First-principles data

G0W0+BSE run on germane (GeH4) (space group P212121) finished: extinction coefficient at 193 nm = 0.000
DFT-PBEsol run on LiAg2Cl3 (space group Cmcm) (remark: doubtful: it relaxed to a cell whose proportions differ from the given one's by over 8%) finished: extinction coefficient at 193 nm = 0.829, long-wavelength refractive index (mean over directions) = 2.147
EV93 run on InAlW2O8 (space group P-3m1) finished: extinction coefficient at 193 nm = 1.393, long-wavelength refractive index (mean over directions) = 1.777, birefringence (extraordinary less ordinary index) = -0.043
DFT-PBEsol run on Fr2KScCl6 (space group Fm-3m) finished: extinction coefficient at 193 nm = 0.383, long-wavelength refractive index (mean over directions) = 1.708, birefringence (extraordinary less ordinary index) = 0.000
vdW-DF2 run on Yb4Bi2O (space group I4/mmm) finished: extinction coefficient at 193 nm = 1.701
N12 run on AgCuIn2S4 (space group I-42m) finished: extinction coefficient at 193 nm = 1.805
DFT-HSE06 run on potassium niobate (KNbO3) (space group Pm-3m), +3% axial strain in the [001] direction (remark: doubtful: two programs disagree under PBEsol) finished: extinction coefficient at 193 nm = 1.429
DFT-PBEsol run on ZnInAsSe (space group R3m) finished: extinction coefficient at 193 nm = 2.353
DFT-PBEsol run on Rb2KCu3Bi2 (space group R-3m) finished: extinction coefficient at 193 nm = 1.514
DFT-HSE06 run on YSc3O6 (space group R-3) (remark: doubtful: two programs disagree under PBEsol) finished: extinction coefficient at 193 nm = 0.244
DFT-r2SCAN run on trirutile zinc tantalate (remark: doubtful: two programs disagree under PBEsol) finished: extinction coefficient at 193 nm = 1.391
DFT-PBEsol run on Pb4CdS3Se2 (space group I4/mmm) finished: extinction coefficient at 193 nm = 1.585
DFT-PBEsol run on NaP3O8 (space group C2/m) finished: extinction coefficient at 193 nm = 0.156, long-wavelength refractive index (mean over directions) = 1.651
DFT-PBEsol run on FrK2AgAu2P2 (space group C2/m) finished: extinction coefficient at 193 nm = 1.147